Computed values

Within LC-ωPBE-D3(BJ)/SMD//B3LYP-D4, the aqueous oxidation of the Si-H bond of Si-H on the dimer of a nine-atom cage cut from Si(100) and capped with H (a cluster model of silicon) by H2O2 with HF (3 additional explicit water molecules, 1 M preassociated etchant, single-step oxidation) (remark: this method missed its lab check; the change with temperature is unreliable) is found to have a log10(k_Eyring/s⁻¹) per bond at 80 °C with 1 mol/L pre-associated etchant of -12.1.

Within hybrid DFT (HSE06), a P vacancy near the interface of Al2O3 on InP(001) with In surface termination (2.0 Å deep in InP, measured from interface 1 (upper cation-terminated (001) face of InP against Al2O3), 4 In neighbours) (remark: one site in one model; includes a wider rearrangement of the stack; not converged with the cell's size; a charge may be bound only by the small cell; this method missed its lab check; includes rebonding) is found to have an ε_vert(0→-1) − E_VBM(InP) of 1.79 eV, an energy gained by relaxing the defect in charge state -1 from the geometry of charge state 0 of 0.53 eV, an ε_vert(-1→0) − E_VBM(InP) of 0.35 eV, an energy gained by relaxing the defect in charge state 0 from the geometry of charge state -1 of 0.91 eV and a configuration coordinate displacement ΔQ for the 0/-1 transition of 12.9 amu^½ Å.

Within r2SCAN+rVV10, the reaction Zr-O-H* + Sn(NMe2)4 → Zr-O-Sn(NMe2)3* + HNMe2 (next cycle's ligand exchange; following O-H* + ZrCl4 → O-ZrCl3* + HCl and then O-ZrCl3* + H2O → O-ZrCl2(OH)* + HCl and then O-ZrCl2(OH)* + H2O → O-ZrCl(OH)2* + HCl and then O-ZrCl(OH)2* + H2O → O-Zr(OH)3* + HCl; the grafted Zr is bonded to one O and one OH of the surface) on hydroxylated α-cristobalite SiO2(101) (single silanols, 4.9 OH/nm²) (1.63 nm² supercell) (remark: not checked against measurements) is found to have a ΔE_ads of the pre-reaction complex (negative when bound) of -1.69 eV, an energy of the separated products relative to the separated reactants of -1.20 eV, a ΔE from infinitely separated reactants to infinitely separated products for the best of the sites tested of -1.38 eV, a ΔE_rxn from separated reactants to products still adsorbed on the surface of -2.40 eV and a desorption energy of the gas-phase product of 1.20 eV.

a free-standing (101) film of 6 cation layers cut from tetragonal (P42/nmc) Hf0.5Zr0.5O2 (indexed on a 3.6 × 3.6 × 5.2 Å cell, Hf and Zr in alternate planes, bare, doped with 1 Be for Hf and 1 O vacancy per 45 Å² cell, dopants in the second cation layer) was studied in r2SCAN+rVV10 (remark: not checked against measurements; the doped film is only metastable), where its solution energy per Be, taking up wurtzite BeO and giving off monoclinic HfO2 equals 1.613 eV per Be and its dopant-induced shift in the vacuum-level step ΔE_vac (dopant side minus far side) equals -0.87 eV.

Tc on the Hf site in m-HfO₂ (charge +1, spin 1, about C1 symmetry, nucleus: O with 1 Tc at 2.06 Å and 3 Hf at 2.17 to 2.28 Å, 2.06 Å from the atom with the most spin) was studied in hybrid DFT (HSE06), where its smallest-magnitude principal value of the ¹⁷O hyperfine tensor equals -1.38 MHz, its intermediate-magnitude principal value of the ¹⁷O hyperfine tensor equals 4.91 MHz, its ¹⁷O principal hyperfine coupling constant (largest in magnitude) equals -7.84 MHz and its A_iso^core(¹⁷O) equals 1.47 MHz.

Within r2SCAN molecular dynamics, one impact of a neutral 5 eV H atom on bare TiN(100) surface (incidence angle 0°, b = 1.08 Å from the topmost N and b = 1.12 Å from Ti 0.2 Å below the top, T_slab = 0 K, depth below the uppermost host atom, negative above) (remark: the total energy wasn't well conserved; one trajectory, not a mean; leaves out the loss to the electrons, which may be larger) is found to have a slab kinetic energy at 0.3 fs of 0.00 eV, a slab kinetic energy at 2.2 fs of 0.01 eV, a slab kinetic energy at 4.1 fs of 0.03 eV, a slab kinetic energy at 6 fs of 0.06 eV, a slab kinetic energy at 8.7 fs of 0.16 eV and a slab kinetic energy at 11.2 fs of 0.43 eV.

the gas-phase dissociative electron attachment e⁻ + IrCp(NCMe) → Ir(NCMe)⁻ (rearranged) + Cp (NCMe: acetonitrile) was studied in r2SCAN-D4//ωB97X-D3(BJ) (remark: not checked against measurements; a ground state's spin is unsure), where its 0 K thermochemical limit for the reaction equals 3.41 eV.

the reaction Al(C2H5)3* + RuCl4* → Al(C2H5)3Cl* + RuCl3* on Al/Ru-terminated RuAl(110) was studied in rev-vdW-DF2 (remark: this method missed its lab check; close to its periodic image, so may depend on the cell's size; the path's real top is probably higher; only an estimate, as no saddle converged; further bonds break past the saddle), where its activation energy relative to the separately adsorbed reactants equals 1.79 eV.

Within DFT (r2SCAN), an In atom (bonded to 6 O; to 5 O without the defect; 2.75 Å from the defect) at interstitial H (charge +1; as a hydroxyl; nearest metals Zn at 2.4 Å, In at 2.6 Å, Zn at 2.7 Å, In at 2.7 Å and In at 2.8 Å) in amorphous In-Zn mixed oxide with a molar In-to-Zn ratio of 5:1 (remark: not checked against measurements; a learned potential made the glass; without the cell's charged background, about 0.2 eV higher per unit of positive charge; with the core hole its sign may differ) is found to have an initial-state chemical shift of the In 1s binding energy from its mean in the defect-free film of 0.36 eV and a defect-induced initial-state shift in the In 1s binding energy of the same atom of 0.06 eV.

Within PBEsol ΔSCF on HSE06 geometries, an O atom (bonded to 1 H at 1.01 Å, 1 Zn at 1.99 Å and 2 In at 2.21 to 2.29 Å; bonded to the added H; 4.0 Å into the amorphous In3GaZn2O8 from the interface) at interstitial H (charge +1; 3.2 Å into the amorphous In3GaZn2O8 from the interface) in a stack of bilayer of a-HfO2 on top of a-In3GaZn2O8 (remark: atoms' shifts narrowly missed their lab check; one small model of the interface) is found to have an O 1s core-level shift with respect to the mean binding energy in the interior of a-In3GaZn2O8 without the defect of 1.14 eV, a ΔE_init(O 1s) relative to the mean binding energy inside defect-free a-In3GaZn2O8 of 0.70 eV and a screening contribution to the O 1s binding-energy shift with respect to the average inside the a-In3GaZn2O8 without the defect of 0.44 eV.

Within harmonic transition-state theory on optB88-vdW//rev-vdW-DF2, CHC(ads) → C2(ads) + H(ads) on NbSi2(10-12) (Si termination, Si precoverage 11.7 nm⁻²) (surface cell area 1.53 nm²) (remark: the same calculation in rev-vdW-DF2 missed its lab check on clean surfaces' barriers; the surface itself rearranges; the layer has a lower arrangement that the search missed; the barrier may be too high, as the path starts above the reactants' lowest state; a lower path, on which other bonds change too, may exist) is found to have a base-10 logarithm of the forward reaction rate constant in s⁻¹ at 200 °C of -6.4, a base-10 logarithm of the forward reaction rate constant in s⁻¹ at 300 °C of -2.8 and a base-10 logarithm of the forward reaction rate constant in s⁻¹ at 400 °C of -0.3.

Ir_Ge in ordered GeSe0.25S0.75 (space group P-1) (ordered alloy, Wyckoff 2i, site coordination 2 S + 1 Se, d_avg = 2.48 Å) was studied in G₀W₀@r2SCAN + r2SCAN+rVV10 relaxation energies (remark: spin-orbit coupling matters here, and is left out; less sure for a partly filled d or f shell; a charge may not be stable; not converged with the cell's size; not checked against measurements), where its donor level (0/+) above Ev equals 0.72 eV, its acceptor ionization energy (-/0) equals 0.81 eV, its double acceptor level (2-/-) above Ev equals 1.29 eV and its triple acceptor level (3-/2-) above Ev equals 1.33 eV.

The (H_i–V_N) defect complex in β-Si3N4 (space group P63/m) (on N bonded to 3 Si at 1.73 Å on average, magnetization 1 μB per cell at charge +1 and 0 μB per cell at charge 0, not the lowest-energy form at charge 0) was studied in DFT (r2SCAN) (remark: one charge is never the lowest (negative U); a lower electronic state was found; such barriers missed their lab check, and real ones can be far lower), where its Marcus electron-capture barrier, q = +1 equals 0.98 eV, its classical barrier for hole capture at charge state 0 (configuration-coordinate diagram) equals 0.00 eV and its Marcus hole-capture barrier, q = 0 equals 0.00 eV.

Within HISS, the (V_O–F_O) defect complex in corundum (Al2O3) (net magnetization 1 μB (q = 0), 0 μB (q = -1)) is found to have a configuration coordinate displacement ΔQ for the 0/-1 transition of 1.55 amu^½ Å and a largest atom displacement on changing charge state, 0/-1 of 0.17 Å.

Within r2SCAN on r2SCAN+rVV10 geometries, a surface Si atom (bonded to Si and 4 Ti, and to Ti of the adsorbate; 0.1 Å below the adsorbate-free surface's top heavy atom; one of 2 alike) beside intact adsorbed TiF4 on bare C54-TiSi2(001) (coverage 0.64 per nm²) (remark: the thin slab distorts; the surface is metastable, as it has a lower form) is found to have an initial-state Bader charge of Si (no core hole) of -0.68 e and a Bader charge on core-ionised Si, counting the hole's positive charge of -1.14 e.

Within one-shot HSE06 on r2SCAN+rVV10 orbitals and geometries, a vacuum-separated ZrO2 (011) slab containing 8 cation planes and constructed from the non-centrosymmetric orthorhombic structure (space group Pca2_1) (polar axis along c, 3 O per surface replaced by 2 F each, per 38 Å² cell) (remark: not checked against measurements; the k-mesh can miss a band edge) is found to have an E_vac − E_CBM at the positive polar face of 4.10 eV and an E_vac − E_CBM at the negative polar face of 4.47 eV.

V_Al in zinc-blende AlAs (net magnetization 2 μB (q = -1), 1 μB (q = -2)) was studied in DFT (r2SCAN) (remark: the spin is unsure; such energies were too low in their lab check), where its vertical emission energy for radiative electron capture at charge state -1 equals 0.74 eV, its vertical photoionization energy for electron emission from charge state -2 equals 1.12 eV, its vertical PL energy, valence band hole captured by the defect at q = -2 equals 0.69 eV and its vertical hole photoionization energy of the defect in charge state -1 equals 1.07 eV.

W(NtBu)2(NMe2)2 adsorbed on Si(111), with one Cl on each top Si atom (undissociated, 0.65 molecules/nm²) was studied in r2SCAN+rVV10 (remark: the gap nearly closes, so it's sensitive to the cell and method), where its closest nonbonded contact between adsorbate H and surface Cl equals 2.90 Å.

The (V_O–Zn_Ga) defect complex in InGaZnO4 (space group P2/m) (Ga and Zn ordered in rows, charge 0, spin 1/2, on the O site with 2 Ga and 2 Zn at a mean 1.99 Å, about Cs symmetry, nucleus: In with 6 O at 2.15 to 2.21 Å, 3.57 Å from the atom with the most spin, mean of 2 alike) was studied in PBEsol on HSE06 geometries (remark: this charge is never the stable one; the isotropic part lacks core polarization), where its ¹¹⁵In isotropic hyperfine constant equals 98.7 MHz and its ¹¹⁵In dipolar hyperfine coupling T (A∥ = A_iso + 2T) equals 0.88 MHz.

A C atom (bonded to 3 H and Si; one of 3 alike) of intact adsorbed SiMe3Cl on bare Ta(110) slab (adsorption density 0.81 nm⁻²) was studied in r2SCAN on r2SCAN+rVV10 geometries (remark: at best metastable, as a reacted form is lower; the hole is probably overscreened in this small cell; a charge-transfer final state, so the main line may lie higher), where its Bader charge on core-ionised C, counting the hole's positive charge equals -1.47 e and its ΔN_Bader of the adsorbate (core-hole state minus ground state, overestimates charge transfer) equals 0.47.

An O atom (bonded to 1 Ga and 2 Zn; 2.87 Å from the defect) at an O vacancy (charge 0; the missing O was bonded to 1 Ga and 3 Zn; nearest metals Zn at 1.5 Å, Zn at 1.6 Å, Zn at 1.6 Å, Ga at 2.6 Å and Zn at 3.2 Å) in amorphous Ga-Zn oxide (Ga:Zn = 1:5) was studied in DFT (r2SCAN) (remark: such values missed their lab check; a learned potential made the glass; the sign means little, as η is near 1), where its ¹⁷O quadrupolar coupling constant C_Q equals 4.85 MHz and its asymmetry parameter of the nuclear quadrupole interaction equals 0.91.

Within RPBE//r2SCAN+rVV10, the reaction As4(g) → As4* (adsorption of a growth species) on clean InP(110) surface (1.47 nm² supercell) (remark: not checked against measurements) is found to have an E_adsorption (negative means bound) of 0.12 eV.

An O atom (bonded to 1 Sn at 1.92 Å, 1 Ga at 1.92 Å and 1 In at 2.07 Å; bonded to the added Sn; 2.3 Å into the amorphous InGa3Zn2O8 from the interface) at Sn on Ga's site with added H (charge +2; 2.3 Å into the amorphous InGa3Zn2O8 from the interface) in a stack of bilayer of a-HfO2 on top of a-InGa3Zn2O8 was studied in HSE06 ΔSCF (remark: atoms' shifts narrowly missed their lab check; one small model of the interface; includes a wider rearrangement of the stack; atoms move off their sites), where its O 1s core-level shift with respect to the mean binding energy in the interior of a-InGa3Zn2O8 without the defect equals -0.04 eV.

P diffusion along the coincidence interface of Cu(111) with Ta-terminated WC-type TaN(0001) (matched at 4:3 surface cells, rotated by 30°, TaN strained by -0.6% and -0.6%) was studied in RPBE (remark: the same calculation in r2SCAN missed its lab check; an idealized interface; may depend on the cell's width), where its activation energy in the easiest direction minus the bulk value equals -0.60 eV and its activation enthalpy of s·δ·Dgb relative to volume diffusion, lowest-energy direction equals -1.37 eV.